DFT results

HSE06 hybrid DFT gives ZrNiSi (P4/nmm) (remark: doubtful: it includes the strain energy of another functional's geometry) a formation enthalpy of -0.93 eV/atom.

vdW-DF-cx predicts that RbNaO (F-43m) has a formation enthalpy of -1.19 eV/atom.

DFT-LDA predicts that MgZn2Cd2Te5 (P1) (remark: doubtful: it includes the strain energy of another functional's geometry) has a formation enthalpy of -0.46 eV/atom.

PET-OMat-S (machine-learned potential) gives LiHgI₃ (C2/m) a formation enthalpy of -0.76 eV/atom.

r2SCAN meta-GGA gives NaBaAgSnTe₄ (I-4) a formation enthalpy of -0.86 eV/atom.

DFT-LDA predicts that ordered Cs₀.₅K₀.₅MgSb₀.₂₅As₀.₇₅ (I4mm) has a formation enthalpy of -0.69 eV/atom.

LAK predicts that ordered Ca₃Mg₀.₅Cd₁.₅Ga (I4mm) (remark: doubtful: it includes the strain energy of another functional's geometry) has a formation enthalpy of -0.33 eV/atom.

PET-OMAD-S (machine-learned potential) gives Mg₂Sc₂Pd (I4/mmm) a formation enthalpy of -0.38 eV/atom.

RPA@PBEsol gives ZrRhCoAl (F-43m) (remark: not the ground state; doubtful: it includes the strain energy of another functional's geometry) a formation enthalpy of -0.71 eV/atom.

HSE06 hybrid DFT gives CsPN₂ (Fd-3m) (remark: doubtful) a formation enthalpy of -0.38 eV/atom.

PET-OMat-S (machine-learned potential) gives BaAg2Ge3 (P6/mmm) a formation enthalpy of -0.18 eV/atom.

r2SCAN meta-GGA gives Ba2NiCuAs2 (P-6m2) a formation enthalpy of -0.86 eV/atom.